Calculated properties

| compound | space group | theory | calculated band gap [eV] |
|---|---|---|---|
| TaAlCaO5 | C2/c | HSE06 hybrid DFT | 5.58 |
| AgCsF5 | P21 | r2SCAN meta-GGA | 1.04 |
| PtSiSb | P213 | r2SCAN meta-GGA | 0.00 |
| Sr5(PO4)3Br | P63/m | GW (G0W0 from r2SCAN) | 8.08 |
| cubic elpasolite YNaCs2F6 | - | an optimally tuned hybrid with spin-orbit coupling | 12.15 |
| Ba2NBr | R-3m | HSEsol | 1.80 |
| CdKCs2Cl5 | Pmc21 | r2SCAN+rVV10 | 3.66 |
| Zn3Cs2S4 | C2/c | HSE06 hybrid DFT | 3.24 |